ZnCN2 in Fdd2, #43; r2SCAN+rVV10; Young's modulus E 70 GPa
CaMnSi2 in Cmcm; DFT-r2SCAN; calculated band gap 0.00 eV
Sr3CuAu2As3 in Cmcm, #63; r2SCAN+rVV10; ρ 7.40 g/cm³; energy relative to competing phases -1 meV/atom; cohesive energy of the solid 3.99 eV atom⁻¹; DOS(EF) 0.01 per eV per atom
ZnRe2O8 in P-3m1; r2SCAN+rVV10; volume per atom 15.4 A^3/atom
K3NpMo2O10 in P-1; DFT-r2SCAN (remark: the magnetic order is undecided); largest local moment 1.56 μ_B; volume magnetization μ0M 0.00 T; FM stabilisation energy against the most favourable competing order 0.0 meV per magnetic atom
tetragonal SrTiO3; DFT-PBE; ρ 5.00 g/cm³; energy relative to competing phases -27 meV/atom; cohesive energy of the solid 6.39 eV atom⁻¹ [lab value: SrTiO3 (tausonite, cubic perovskite, Pm-3m): density = 5.12 g/cm³]
Rb3(OH)3·2H2O in P1; r2SCAN+rVV10; volume per atom 12.1 A^3/atom
KH2F2(BF4) in C2, #5; DFT-PBE; ρ 1.80 g/cm³; energy relative to competing phases 1 meV/atom; cohesive energy of the solid 4.29 eV atom⁻¹